DFT results

Crystal & Case & Functional & Remark & 0 K thermochemical threshold energy [eV] \\
\hline
the gas-phase dissociative ionization e⁻ + MoCl(OMe) → Mo(OMe) + Cl⁺ + 2 e⁻ & - & PBE0-D3(BJ)//ωB97X-D3(BJ) & not checked against measurements & 17.25 \\
gas-phase dissociative electron attachment e⁻ + HfCl(OMe)3 → HfCl(OMe)2 + OCH3⁻ & - & B2GP-PLYP-D3(BJ)//ωB97X-D3(BJ) & not checked against measurements & 3.74 \\
gas-phase ion-pair formation e⁻ + Ga(CH2Ph)Cl2 → GaCl2⁻ + CH2Ph⁺ + e⁻ & - & B2GP-PLYP-D3(BJ)//ωB97X-D3(BJ) & not checked against measurements & 6.81 \\
gas-phase electron-impact dissociative ionization WCl$_{5}$(OH$_{2}$) + e⁻ → Cl⁺ + WCl$_{4}$(OH$_{2}$) + 2e⁻ & - & r2SCAN-D4//ωB97X-D3(BJ) & not checked against measurements & 15.92 \\
gas-phase ion-pair dissociation e⁻ + InHF → InF⁺ + H⁻ + e⁻ & - & CCSD(T)//ωB97X-D3(BJ) & not checked against measurements & 9.99 \\
gas-phase dissociative ionization e⁻ + SnMe3(CH2tBu) → SnMe2(CH2tBu)⁺ + CH3 + 2 e⁻ & - & r2SCAN-D4//ωB97X-D3(BJ) & not checked against measurements & 8.77 \\
the gas-phase dissociative electron attachment e⁻ + SiH2(nPr) → SiH2 + nPr⁻ & - & CCSD(T)//ωB97X-D3(BJ) & not checked against measurements & 2.62 \\
production of OH⁻ plus Cu(OH) by dissociative attachment of a free electron to vapor-phase Cu(OH)$_{2}$ & - & PBE0-D3(BJ)//ωB97X-D3(BJ) & not checked against measurements; the double hybrid and the other functionals disagree & 1.49 \\
ion-pair process e⁻ + CF$_{3}$CH$_{2}$OH → [CF$_{3}$]⁻ + [CH$_{2}$OH]⁺ + e⁻ (gas phase) & parent molecule: 2,2,2-trifluoroethanol & CCSD(T)//ωB97X-D3(BJ) & not checked against measurements & 9.85 \\
gas-phase electron-impact dissociative ionization SiFI$_{2}$ + e⁻ → I⁺ + SiFI + 2e⁻ & - & r2SCAN-D4//ωB97X-D3(BJ) & not checked against measurements & 12.09 \\
the gas-phase ion-pair formation e⁻ + CF3C≡CF → CF3CC⁺ (rearranged) + F⁻ + e⁻ & parent molecule: tetrafluoropropyne & r2SCAN-D4//ωB97X-D3(BJ) & not checked against measurements & 12.42 \\
the gas-phase dissociative electron attachment e⁻ + ScCl2I → ScClI + Cl⁻ & - & ωB97M-V//ωB97X-D3(BJ) & not checked against measurements; unsure, as CCSD(T) disagrees & 1.39 \\
reaction ZrCl(OH)(g) + e⁻ → ZrCl⁺(g) + OH⁻(g) + e⁻ & - & ωB97M-V//ωB97X-D3(BJ) & not checked against measurements; a ground state's spin is unsure & 10.49 \\
the gas-phase dissociative electron attachment e⁻ + CH2NH2 → NH2 + CH2⁻ & parent molecule: aminomethyl radical & r2SCAN-D4//ωB97X-D3(BJ) & not checked against measurements & 3.62 \\
gas-phase dissociative electron attachment e⁻ + Zr(NHMe)(OMe)3 → Zr(OMe)3 + NHMe⁻ & - & B2GP-PLYP-D3(BJ)//ωB97X-D3(BJ) & not checked against measurements & 3.55 \\
gas-phase ion-pair dissociation e⁻ + AlClBr$_{2}$ → AlClBr⁺ + Br⁻ + e⁻ & - & PBE0-D3(BJ)//ωB97X-D3(BJ) & not checked against measurements & 8.64 \\